Simulation summary

According to r2SCAN, Tl2GeO3 (space group P63/m) has a bulk elastic modulus of 12 GPa. According to r2SCAN, tetragonal YFe11Si (space group P4/nmm) has a bulk elastic modulus of 130 GPa. At the PBEsol level, monoclinic LaNb3O9 (space group C2/m) shows a bulk elastic modulus of 186 GPa. At the r2SCAN+rVV10 level, monoclinic GeSi15C16 (space group Pm) shows a bulk elastic modulus of 227 GPa. At the r2SCAN+rVV10 level, Ag2In2SeS3 (space group C2) shows a bulk elastic modulus of 58 GPa. According to r2SCAN+rVV10, monoclinic Sr7Sn10As12 (space group P2/m) has a bulk elastic modulus of 47 GPa. According to r2SCAN, tetragonal Pt2MnAl (space group I4/mmm) has a bulk elastic modulus of 197 GPa. At the r2SCAN+rVV10 level, rhombohedral Ba6WO6F6 (space group R-3) shows a bulk elastic modulus of 78 GPa. At the r2SCAN level, tetragonal ZrSiSb (space group P4/nmm) shows a bulk elastic modulus of 112 GPa. According to r2SCAN, monoclinic Zr3CoSi3 (space group C2/m) has a bulk elastic modulus of 156 GPa. According to r2SCAN, Au7Cd (space group I4/mmm) has a bulk elastic modulus of 143 GPa. At the r2SCAN level, Ba2Ac2GeSe2S (space group Pmma) shows a bulk elastic modulus of 48 GPa. At the r2SCAN+D4 level, Ag2Au (space group Cmcm) shows a bulk elastic modulus of 124 GPa. According to r2SCAN+rVV10, SrCa5Ge2Se4S4 (space group Cm) has a bulk elastic modulus of 48 GPa. At the r2SCAN level, SrLaY4O8 (space group Pmn21) shows a bulk elastic modulus of 122 GPa. According to r2SCAN, tetragonal SrLa3Sc2Mg2Ge4H3 (space group P4/nmm) has a bulk elastic modulus of 62 GPa. According to r2SCAN, Ti2Os (space group I4/mmm) has a bulk elastic modulus of 188 GPa. According to r2SCAN, monoclinic NdTa3O9 (space group P21/m) has a bulk elastic modulus of 146 GPa. According to r2SCAN, cubic ScHfPd2 (space group Fm-3m) has a bulk elastic modulus of 141 GPa. At the r2SCAN level, monoclinic Th8GeSi7 (space group Cm) shows a bulk elastic modulus of 97 GPa. According to r2SCAN+rVV10, tetragonal Na4(BH4)3Br (space group I-42m) has a bulk elastic modulus of 24 GPa. At the r2SCAN+rVV10 level, rhombohedral CuTaW3Mo3S14 (space group R3) shows a bulk elastic modulus of 69 GPa. At the r2SCAN+rVV10 level, orthorhombic Y2MgPo4 (space group Pnma) shows a bulk elastic modulus of 38 GPa. At the r2SCAN+rVV10 level, hexagonal La3CdAlS7 (space group P63) shows a bulk elastic modulus of 63 GPa.